Computed values

a zinc adatom on tungsten (211) was studied in transition-state theory on RPBE with PBEsol's prefactor (remark: the same calculation in r2SCAN+rVV10 missed its lab check on barriers), where its single-path hopping rate in the second most favourable direction at 25 °C equals 9.0 s⁻¹, its single-path hopping rate in the second most favourable direction at 100 °C equals 2000 s⁻¹, its single-path hopping rate in the second most favourable direction at 250 °C equals 960000 s⁻¹ and its single-path hopping rate in the second most favourable direction at 400 °C equals 2.9e+07 s⁻¹.